Crystal; System; Functional; Remark; Result
freestanding (100)-oriented tetragonal ZrO2 (P42/nmc) thin film with a thickness of 8 cation layers; hkl in the 3.6 × 3.6 × 5.2 Å cell setting, NH-for-O substitution at 1 per 37 Å² on each face; one-shot HSE06 on r2SCAN+rVV10 orbitals and geometries; not checked against measurements; polymorph energy of the bulk from which the slab was cut, measured from the monoclinic (P21/c) bulk 96.6 meV per cation
freestanding (100)-oriented tetragonal HfO2 (P42/nmc) thin film with a thickness of 4 cation layers; Miller indices referred to a 3.6 × 3.6 × 5.2 Å cell, clean surface; LDA on r2SCAN+rVV10 geometries; not checked against measurements; polymorph energy of the bulk from which the slab was cut, measured from the monoclinic (P21/c) bulk 114.6 meV per cation
vacuum-separated Hf0.5Zr0.5O2 (101) slab containing 8 cation planes and constructed from the non-centrosymmetric orthorhombic structure (space group Pca2_1); polar axis: c, ordering: alternate Hf/Zr planes, surface substitution: O → 2 F, count on each face: 3 per 37 Å² cell; r2SCAN on r2SCAN+rVV10 geometries; not checked against measurements; "polymorph energy of the bulk from which the slab was cut, measured from the monoclinic (P21/c) bulk 54.6 meV per cation; vacuum level offset ΔE_vac (positive polar face minus negative polar face) -0.96 eV"